Simulation summary

HfVN2F2 (space group #6), +0.75% shear strain between [100] and [010]; PET-OMat-S (machine-learned potential); strain energy per atom 0.086 meV/atom; shear stress σs 0.323 GPa
Pd2GeSi (space group #31), -1% biaxial strain in the (100) plane; GGA-PBEsol; density of states N(E) averaged over approximately EF ± 0.2 eV 0.237 states/eV per atom; strain energy per atom 0.566 meV/atom; mean biaxial stress (tension positive) -0.896 GPa
TaSi3C2Ge2 (space group #156); PET-MAD-S 1.6 (machine-learned potential); heat of formation 0.21 eV per atom
In3P2As (space group #119); PET-OMat-S (machine-learned potential); bulk modulus 54 GPa
Mg2HgZnO4 (space group P4mm); vdW-DF-cx (remark: doubtful: it relaxed to a cell whose proportions differ from the given one's by over 8%); density of states N(E) averaged over approximately EF ± 0.2 eV 0.044 states/eV per atom
K2Si2O5 (space group #88), -2% biaxial strain in the (110) plane; GGA-PBEsol; mean biaxial stress (tension positive) -1.011 GPa
GeSe, atomically thin sheet, +0.75% biaxial strain in its plane; GGA-PBEsol; mean nearest-neighbour distance 2.502 Å; vertical height h between the lowest and highest atoms 2.624 Å; minimum first-shell distance around Se 2.502 Å; longest Se bond length in the first coordination shell 2.669 Å
LiZnP (space group #216), -0.5% uniaxial strain along [001]; PET-OMat-S (machine-learned potential); strain energy per atom 0.142 meV/atom; σ_uniaxial (tensile > 0) -0.584 GPa
Bi2Sb2P3I3 (space group #8); GGA-PBEsol; a-axis length 21.65 Å; cell parameter along the b axis 3.881 Å; cell length c 7.295 Å; mass density 6.184 g cm⁻³; mean nearest-neighbour distance 2.706 Å; lattice angle β of the conventional cell 95.98 °
Fe2Co7Pt (space group #156); GGA-PBEsol (remark: doubtful: it includes the strain energy of another functional's geometry); heat of formation 0.09 eV per atom
GaAlAsSb (space group #156); DFT-LDA; electron effective mass 0.13 m0
HgZnS2 (space group #186); TASK; mh* (harmonic average over directions) 0.415 m0
TiSnSe4 (space group #10); PBE+D3(BJ); V/N 23.4 A^3/atom
β-Y2Si2O7, -1% biaxial strain in the (100) plane; GGA-PBEsol; strain energy per atom 1.588 meV/atom; mean biaxial stress (tension positive) -1.891 GPa
SnSiO4 (space group #216); PW91; V/N 22.8 A^3/atom
CaZr4O8 (space group #166); r²SCAN; density of states N(E) averaged over approximately EF ± 0.4 eV 0.307 states/eV per atom